Simulation summary

LDA gives YSc2AlN4 in C2/m (biaxial ε_∥ = -2%, (100) plane) (remark: doubtful: the gap is so narrow that the bands may be crossed or inverted) a computed E_g of 0.1 eV.